| Formula | Symmetry | Method | Result | experiment |
|---|---|---|---|---|
| copper tantalum nitride (CuTaN2) | P6_3/mmc | r²SCAN+rVV10 | density 9.21 g/cm³; energy above competing phases 147 meV/atom; cohesive energy 6.25 eV/atom | - |
| Ag2TaSbO6 | R-3 | r²SCAN+rVV10 | density 8.62 g/cm³; cohesive energy 5.17 eV/atom | - |
| TiTa5S | P4/nmm | r²SCAN+rVV10 | density 13.45 g/cm³; cohesive energy 7.54 eV/atom; states at Fermi level 0.955 per eV per atom | - |
| alpha-cadmium sulfate | - | r2SCAN | density 4.71 g/cm³; energy above competing phases -92 meV/atom; cohesive energy 4.10 eV/atom | density 4.69 g/cm³ (orthorhombic, 298 K) |
| barium hydride fluoride (BaHF) | Pnma | vdW-DF-cx | density 4.76 g/cm³; energy above competing phases 5 meV/atom | - |
| HfSn2S6 | P-3m1 | r²SCAN+rVV10 | density 4.91 g/cm³; energy above competing phases 0 meV/atom; cohesive energy 4.51 eV/atom | - |
| K2CaRuH6 | Fm-3m | r²SCAN+rVV10 | density 2.96 g/cm³; energy above competing phases 107 meV/atom; cohesive energy 2.87 eV/atom | - |
| Rb2Mg3O4 | Ibam | r2SCAN | density 3.50 g/cm³; energy above competing phases 81 meV/atom; cohesive energy 4.26 eV/atom | - |